DFT results

intermetallic K5AuBi2 (space group R-3m, no. 166), Na substitutional on K (next to 6 Bi and 8 K), 1 in 20 | HSE | substitution energy E_sub 0.34 eV
Sc5Sb4Se (space group Immm, no. 71), (100) surface, 8.1 Å film | SOGGA | average DOS within approximately ±0.2 eV of the Fermi level 0.469 states/eV per atom